First-principles data

1. β-Ga2O3:Se (C2/m) with [Se] = 1.6×10²¹ cm⁻³ (4.17% of the Ga sites), neutral dopant in a periodic supercell, site coordinated by 4 O, undoped r2SCAN lattice parameters, C_s site symmetry, without SOC: LAK on r²SCAN geometries (remark: not checked against measurements; another form is close in energy, and other methods may prefer it) calculated mean energy of the majority-spin Se p level in the gap (above the valence band edge) 1.76 eV, calculated bottom of the majority-spin Se p level in the gap (above the valence band edge) 1.72 eV, calculated top of the majority-spin Se p level in the gap (above the valence band edge) 1.79 eV, filling of the majority-spin Se p level in the gap 100 %, share on Se of the majority-spin Se p level in the gap 45 %